When Mg-site Hg in periclase (MgO) (charge +2, spin 1, about Oh symmetry) is calculated with r²SCAN on HSE06 geometries, the N↑ − N↓ summed over all Hg atoms is 0.39 electrons, the N↑ − N↓ summed over all Mg atoms is 0.00 electrons and the N↑ − N↓ summed over all O atoms is 1.61 electrons. We ran a mean-field microkinetic model on r²SCAN+rVV10//rev-vdW-DF2 (worse than guessing on published processes) on Co(0001) surface under thermal ALD of Co with Co(CO)$_3$(NO), O$_2$ and CH$_3$OH supplied in turn (doses: 10 Pa for 2 s then 100 Pa for 10 s then 100 Pa for 10 s, with 5 s purges) (remark: this model missed its lab check; the model has no sink for the precursor's carbon, so any that stays limits growth; unlimited, CVD-like growth from an endless supply of gas, with solid C favoured; the cycles swing, perhaps falsely, and their mean is taken) and found that its net Co growth per cycle at 400 °C is 8400 atoms/nm². We ran optB88-vdW//rev-vdW-DF2 on the reaction Pt(CH$_2$CHCH$_2$)$_2$* + O* → Pt(CH$_2$CHCH$_2$)(CH$_2$CCH$_2$)* + OH* on the Pt(111) surface (remark: this method puts whole depositions too far uphill) and found that its ΔE of reaction with adsorbates at infinite separation is 0.07 eV. We ran HSE06 on Hf-site Fe in monoclinic HfO$_2$ (remark: less sure for a partly filled d or f shell; the host's gap may be too narrow; this method missed its lab check) and found that its (-/2-) double acceptor level above the valence band is 3.53 eV and its (-/2-) double acceptor level below the conduction band is 2.19 eV. When the vanadium interstitial complexed with a substitutional Au dopant in diamond cubic Si (spin magnetic moments of 2 and 3 μB in charge states 0 and -1, respectively) is calculated with HISS (remark: such values missed their lab check), the vertical emission energy for radiative capture of an electron by the defect in charge state 0 is 0.39 eV, the vertical optical transition energy for electron ionization at q = -1 is 0.68 eV, the vertical photoluminescence energy for hole capture at charge -1 is 0.74 eV and the vertical photoionization energy for hole emission from charge state 0 is 1.03 eV. We ran r²SCAN on r²SCAN+rVV10 geometries on a C atom (bonded to N and 3 C; C-N 1.48 Å, C-C 1.54 to 1.57 Å) of intact adsorbed W(NtBu)2(NMe2)2 on bare (0001)-oriented β-Si$_3$N$_4$ surface (surface concentration Γ = 0.67 nm⁻²) (remark: the surface is metastable, as it has a lower form; partly dissociated, with a bond stretched by over 18%) and found that its ground-state Bader charge of C is 0.38 e, its final-state Bader charge of C, including the core-hole charge is -0.63 e and its ΔN$_{Bader}$ of the adsorbate (core-hole state minus ground state, overestimates charge transfer) is 0.29. When Al-site Si complexed with As-site O in zinc-blende AlAs in No. 216 (ground-state configuration in each charge state) is calculated with r2SCAN (remark: the pair may not be bound; not checked against measurements), the Ω$_{rel}$ for q = +2 with E$_F$ at the valence-band maximum is -6.9 Å3, the Ω$_{rel}$ for q = +2 with E$_F$ at the conduction-band minimum is -13.2 Å3, the lowest (most negative or least positive) strain derivative of the formation energy among defect orientations, (001) biaxial tension, charge state +2, Fermi level at the valence band maximum is -5 meV/%, the biaxial strain coefficient of the defect formation energy ((001) plane, tensile positive), highest value over all orientations, charge state +2, Fermi energy at the valence-band edge is 112 meV/%, the strain sensitivity of the defect formation energy under [110] uniaxial tensile stress, signed minimum over orientations (q = +2, Fermi level at VBM) is -13 meV/% and the formation energy change per unit tensile strain under [110] uniaxial stress, highest value over orientations, q = +2, E$_F$ at the valence band maximum is 109 meV/%. We ran r²SCAN with semicore states on an O atom (bonded to 4 In at 2.19 to 2.27 Å) in amorphous In2O3 (defect-free, quenched sample 5) (remark: such values missed their lab check; a learned potential made the glass) and found that its oxygen-17 quadrupolar coupling C_Q is 0.73 MHz. When the band of the Si-O stretch of OH bonded to Si (mixed with the bend of OH bonded to Si; motion of the slab's own bonds; 5 modes per cell) at the reacting site before the step O-H* + Ru(EtCp)(dmpd) → O-Ru(EtCp)* + Hdmpd (dmpd = 2,4-dimethylpentadienyl) on hydroxylated α-cristobalite SiO$_2$(101) (single silanols, 4.9 OH/nm²) (in-plane cell area of 1.6 nm²) is calculated with PBEsol (remark: such values missed their lab check in r2SCAN+rVV10), the intensity-weighted average harmonic wavenumber is 905 cm^-1. When a CoAl(001)/PbZr$_{0.5}$Ti$_{0.5}$O$_3$(001)/CoAl(001) capacitor (P4mm film, Co-terminated electrodes) under short-circuit boundary conditions (16 cation planes thick, ending in (Zr,Ti)O2 below and PbO above, ordered alloy, CsCl-type CoAl strained to fit the film, abrupt single-domain model, polarized away from the top interface, planes counted from the interface that the polarization points away from) is calculated with r²SCAN+rVV10 (remark: not checked against measurements), the out-of-plane polar cation–anion displacement in cation layer 7 is 0.41 angstrom, the out-of-plane polar cation–anion displacement in cation layer 8 is 0.31 angstrom, the out-of-plane polar cation–anion displacement in cation layer 9 is 0.41 angstrom, the out-of-plane polar cation–anion displacement in cation layer 10 is 0.31 angstrom, the out-of-plane polar cation–anion displacement in cation layer 11 is 0.41 angstrom and the out-of-plane polar cation–anion displacement in cation layer 12 is 0.31 angstrom. We ran transition-state theory on r²SCAN+rVV10 on the reaction Si-O + HF → Si-F + H-O of one molecule with one Si-O bond in amorphous La2Si2O7 (at one 1.61 Å bond picked as typical, with the attacked Si bonded to 4 O, and the leaving O to 1 Si and 3 La at angles of 94°, 96° and 145° to the bond) (remark: not checked against measurements; a learned potential made the glass; other bonds change too; may be several orders of magnitude too high; the search is unsure in glasses with a metal; includes the molecule's move from another atom, where it may react more easily; rough, as the saddle's unstable mode wasn't resolved; the attacked bond doesn't fully break; no tunnelling or back reaction) and found that its log10 of the rate constant in s⁻¹ from the pre-reaction complex at 25 °C is -8.3. When zinc-blende-type GaN alloyed with Be and Zr at cation fractions of 25% and 25%, respectively (fully relaxed, single Ga$_{24}$Be$_{12}$Zr$_{12}$N$_{48}$ SQS) is calculated with r2SCAN (remark: not checked against measurements), the ΔE vs. wurtzite (B4) is 85.1 meV per formula unit.